Calculated properties

AuPd2Sr4 [R-3m], ordered, space group R-3m, 50% unlike pairs by PET-OMat-S (machine-learned potential) => total energy with respect to the R-3m configuration with 100% unlike-atom pairs -4.545 meV/atom
AlMo4TiW2 [R-3m], ordered, space group R-3m, 50% unlike pairs by vdW-DF-cx (remark: doubtful: it includes the strain energy of another functional's geometry) => total energy with respect to the R-3m configuration with 100% unlike-atom pairs 32.20 meV/atom
Ni5CuSb2 [R3m], R3m order with 25% unlike pairs by optPBE-vdW (remark: doubtful: it includes the strain energy of another functional's geometry) => total energy with respect to the R-3m configuration with 100% unlike-atom pairs 68.63 meV/atom